Simulation summary

Compound; Space group; Case; Theory; Remark; Result
tetragonal intermetallic NbCuAl2; P4/mmm; cobalt-for-copper substitution, 1 in 8; r2SCAN; -; substitutional energy 0.28 eV
rhombohedral potassium silver aluminum fluoride (KAg2AlF6); R-3; calcium-for-potassium substitution, 1 in 4; BEEF-vdW; doubtful; "net spin magnetization integrated over the cell 0.405 μB; largest local magnetic moment (spin contribution) 0.016 μB"
stannite copper cadmium tin selenide; -; nickel-for-copper substitution, 1 in 8; r2SCAN; -; "net spin magnetization integrated over the cell 1.074 μB; largest local magnetic moment (spin contribution) 0.891 μB"
RaCoO6At; P312; (11-20) surface, 10.4 Å film; LDA; doubtful: it includes the strain energy of another functional's geometry; surface formation energy 0.82 J/m2
monoclinic intermetallic Ti3CuGa3; C2/m; -; PET-OMat-S (machine-learned potential); -; lowest ω_opt(Γ) (< 0 if imaginary) 67.96 cm-1
monoclinic ordered ZrS1.5Te0.5; C2/m; bromine-for-sulfur substitution (site 2 of 3), 1 in 18; rev-vdW-DF2; doubtful: it includes the strain energy of another functional's geometry; substitutional energy 0.07 eV
orthorhombic Ca3S5O; Imm2; -; HSE06; -; mean nearest-neighbour (NN) separation for sulfur 2.014 angstrom
monoclinic Ga3Pt2Rh10La6As9; C2; middle pair; optB88-vdW; doubtful: it includes the strain energy of another functional's geometry; energy change ΔE on forming the pair from isolated defects -0.184 eV
triclinic Cu2BaSb2Se6 (010) surface; P-1; 13.6 Å film; PBEsol; -; calculated E_gap 0.49 eV
TaNb4Ti2C7; R-3m; N substituting for C (next to 6 Ti), 14.3% N; PBEsol; -; mean density of states in a window of roughly ±0.4 eV centred on E_F 0.347 states/eV per atom
hexagonal CuY3SiS7; P6_3; antimony-for-sulfur substitution (site 2 of 3), 1 in 14; r2SCAN; -; "unit cell dimension a 9.911 angstrom; unit cell dimension c 5.858 angstrom; average distance from the dopant site to its nearest neighbor 2.489 angstrom; volume change per atom 3.907 %"
tetragonal intermetallic CaYPd6; P4/mmm; neutral yttrium-on-palladium antisite (next to 4 Ca and 8 Pd), 32-atom cell, from the pure elements; r2SCAN+SOC; doubtful: it includes the strain energy of another functional's geometry; energy of formation -0.87 eV
orthorhombic intermetallic Ta3Al (010) surface; Cmcm; 4.7 Å film; HISS+SOC; -; mean density of states in a window of roughly ±0.2 eV centred on E_F 0.637 states/eV per atom
rhombohedral ordered In0.6Al0.4Sb (11-20) surface; R3m; 4.5 Å film; HSE06; -; "average nearest-neighbor distance 2.691 angstrom; slab thickness between the outermost nuclei 3.051 angstrom; smallest interatomic separation 2.617 angstrom"
orthorhombic tungsten titanium vanadium oxide (W2TiVO8); Imm2; (100) face, 10.1 Å film; PBEsol; -; "mean density of states in a window of roughly ±0.2 eV centred on E_F 0.389 states/eV per atom; spin polarisation near the Fermi level 8.23 %; largest local magnetic moment (spin contribution) 0.612 μB"
trigonal tin mercury sulfide (SnHgS2); P-3m1; (10-10) face, 12.6 Å film; PBEsol; doubtful; E_vac − E_F 5.22 eV
tetragonal intermetallic Ba2AgZn3Sn4; P-4m2; neutral interstitial barium, 30-atom cell; HSE06; -; mean density of states in a window of roughly ±0.4 eV centred on E_F 0.259 states/eV per atom
tetragonal MoW3Ge4Si4; P4mm; -; optB88-vdW; -; mean density of states in a window of roughly ±0.4 eV centred on E_F 0.197 states/eV per atom
monoclinic intermetallic In5Sn2Bi4; P2/m; neutral bismuth-on-tin antisite, 33-atom cell, from the pure elements; vdW-DF3-opt2; doubtful: it includes the strain energy of another functional's geometry; energy of formation 0.13 eV
trigonal Ba2SH2; P-3m1; -; SOGGA11-X; -; calculated E_gap 4.66 eV
rhombohedral intermetallic Cu6Al (11-20) surface; R-3m; 5.2 Å film; r2SCAN+D3(BJ)-ATM; doubtful: it includes the strain energy of another functional's geometry; surface formation energy 1.88 J/m2
In2NP; P3m1; neutral N vacancy (site 3 of 3), 36-atom cell; PBEsol; -; calculated HOMO-LUMO energy gap ΔE_HL 0.000 eV
intermetallic YPd2Au8; -; (100) thin film, about 7 Å thick (on the ordered crystal's own axes), with Ag for the outermost Au; PBEsol; -; "average nearest-neighbor distance 2.729 angstrom; separation of the outermost nuclei along the surface normal 5.957 angstrom; shortest interatomic distance between a substituted site and the remainder of the film 2.811 angstrom"
monoclinic sodium chromium fluoride (Na2CrF4); P2_1/c; (010) face, 4.7 Å film; vdW-DF-C09; -; largest local magnetic moment (spin contribution) 3.707 μB
V3Pt4Ni; Pmmm; neutral V-on-Ni antisite, 32-atom cell; PBEsol; -; mean density of states in a window of roughly ±0.4 eV centred on E_F 0.974 states/eV per atom
A15 PtNb3; Pm-3n; nickel-for-platinum substitution, 1 in 8; SG4; -; mean density of states in a window of roughly ±0.4 eV centred on E_F 1.106 states/eV per atom
monoclinic intermetallic AuAg4In; C2/m; -; PBEsol; without LO-TO splitting; highest Γ-point phonon frequency 162 cm-1
orthorhombic intermetallic Au2Ag3Cu2; Cmmm; -; PET-OMAD-S (machine-learned potential); -; atomic volume 15.3 Å³ per atom
monoclinic SnW3S4Se4; Pm; neutral tin-on-tungsten antisite (next to 1 S and 5 Se), 24-atom cell, from the pure elements; r2SCAN+rVV10; -; energy of formation 3.90 eV
monoclinic VTeSe4; C2/m; free-standing 2D crystal, 3 layers; rVV10; -; "mean density of states in a window of roughly ±0.2 eV centred on E_F 0.370 states/eV per atom; spin polarisation near the Fermi level 72.53 %; largest local magnetic moment (spin contribution) 1.321 μB"
tetragonal intermetallic TaIr (110) surface; I4_1/amd; 9.6 Å film; PBEsol; -; surface formation energy 3.01 J/m2
LaRhAl11; P-1; neutral Al vacancy (next to 9 Al, 2 La and 1 Rh), 26-atom cell; LAK; -; mean density of states in a window of roughly ±0.4 eV centred on E_F 0.375 states/eV per atom